Simulation summary

NbTi2C2N in P3m1, no. 156
functional: DFT-PBEsol
basal-plane ρλ: 9.559 10⁻¹⁶ Ω m²
ρλ along the c-axis: 11.94 10⁻¹⁶ Ω m²
Hill-averaged Poisson ratio: 0.220
speed of sound (longitudinal, polycrystalline): 9.434 km/s
speed of sound (shear waves, polycrystal): 5.652 km/s
Debye temperature ΘD from the average sound velocity: 860.8 K